orthorhombic Cs2Rb2NaAg3S4 in #42 was studied in MVS, where its electron effective mass equals 0.29 m_e.
tetragonal HfTiMnRh in #99 was studied in r2SCAN, where its lowest optical phonon at the zone centre (negative if imaginary) equals 116.0 cm⁻¹.
cubic BaSrIn in #216 was studied in AM05, where its formation energy equals -0.19 eV/atom.
Measurements on InSb (F-43m) find a = 6.48 Å (300 K) and a density of 5780 kg/m³ (zincblende, 298 K). zinc-blende indium antimonide was studied in PBEsol, where its lattice constant a equals 6.519 Å, its density equals 5.671 g/cm³, its mean distance to the nearest neighbour equals 2.823 Å and its mean distance from Sb to its 4 nearest neighbours equals 2.823 Å.